Computed values

## Ba2Pt3Zn6 in P-62m, hexagonal
GGA-PBEsol results
single-crystal elastic constant C33: 75.28 GPa
single-crystal elastic constant C44: 18.84 GPa
Poisson's ratio (Voigt–Reuss–Hill average): 0.340
longitudinal sound speed in the polycrystalline material: 3.150 km/s
polycrystalline shear wave velocity: 1.552 km/s
Debye characteristic temperature from elastic data: 190.5 K